DFT results

CaIn3Bi2 in C2/c, (100) surface, 10.6 Å film by DFT-HSE06 (remark: doubtful) -> electronic density of states near the Fermi level (within about 0.2 eV) 0.365 states/eV per atom